Calculated properties

compound	symmetry	system	functional	result	experiment
rock-salt RbF	Fm-3m	-	DFT (LDA)	Poisson's ratio (Hill average) 0.312; longitudinal speed of sound in a polycrystal 3.792 km/s; transverse speed of sound in a polycrystal 1.984 km/s; elastic Debye temperature 241.5 K	Poisson's ratio = 0.299 (NaCl structure, polycrystal, 298 K, Voigt-Reuss-Hill average of single-crystal constants, from single-crystal elastic constants), longitudinal speed of sound = 3.416 km/s (rock salt, 295 K, Hill average of single-crystal constants, ultrasonic pulse), transverse speed of sound = 1.828 km/s (rock salt, 295 K, Hill average of single-crystal constants, ultrasonic pulse), Debye temperature = 212 K (NaCl structure, 298 K, from elastic constants)
antifluorite Li2S	Fm-3m	-1.2% biaxial strain in the (111) plane	SevenNet-0 (machine-learned potential)	energy relative to the unstrained cell 1.124 meV/atom; mean in-plane stress, positive in tension -0.979 GPa	-
CaCu5-type LaCu5	-	-	PET-OMAD-S (machine-learned potential)	volume 15 Å³ per atom	-
VTaC2	#187	-	AM05	volume 12 Å³ per atom	-